rhombohedral LaRhNiZn (R3m, no. 160) by r²SCAN → density of electronic states g(E) within roughly 0.2 eV on either side of the Fermi level 0.601 states/eV per atom, mean Fermi speed 4.494 10⁵ m/s, intraband plasma frequency ω_p (isotropic average) 4.489 eV, bare in-plane plasma frequency ω_p,ab 5.009 eV, Drude ħω_p (c-axis component) 3.208 eV, direction-averaged ρλ 12.52 10⁻¹⁶ Ω m²
cubic Nb6RuAu (Pm-3, no. 200) by PBEsol → density of electronic states g(E) within roughly 0.2 eV on either side of the Fermi level 0.764 states/eV per atom, arithmetic mean of the Voigt and Reuss shear moduli 86.73 GPa, aggregate Young's modulus Y (VRH) 229.3 GPa, C11 391.2 GPa, C12 126.2 GPa, C44 64.89 GPa
Y2Si3 (Imm2) by r²SCAN → density of electronic states g(E) within roughly 0.2 eV on either side of the Fermi level 0.292 states/eV per atom, intraband plasma frequency ω_p (isotropic average) 2.491 eV, direction-averaged ρλ 36.74 10⁻¹⁶ Ω m²
trigonal TaTi2SiC4 (P3m1, no. 156), at 4.5 gigapascals by HSE12s → density of electronic states g(E) within roughly 0.2 eV on either side of the Fermi level 0.364 states/eV per atom
Ga4AlN4As (Imm2) by HSE06 → density of electronic states g(E) within roughly 0.2 eV on either side of the Fermi level 0.046 states/eV per atom
tetragonal TaZn2Si (P4/mmm, no. 123) by PBEsol → density of electronic states g(E) within roughly 0.2 eV on either side of the Fermi level 0.465 states/eV per atom, mean Fermi speed 5.786 10⁵ m/s, arithmetic mean of the Voigt and Reuss shear moduli 62.39 GPa, aggregate Young's modulus Y (VRH) 164.2 GPa, C11 230.9 GPa, C12 118.7 GPa
orthorhombic Y2ZnAl (Amm2, no. 38) by HSE06 → density of electronic states g(E) within roughly 0.2 eV on either side of the Fermi level 0.609 states/eV per atom, mean Fermi speed 3.559 10⁵ m/s
monoclinic ZrVS4 (Cm, no. 8) by rVV10 → density of electronic states g(E) within roughly 0.2 eV on either side of the Fermi level 0.428 states/eV per atom, spin polarization ratio near the Fermi energy 74.61 %, arithmetic mean of the Voigt and Reuss shear moduli 20.85 GPa, aggregate Young's modulus Y (VRH) 54.69 GPa, largest single-site spin moment (m_max) 0.940 Bohr magnetons, ν_H 0.312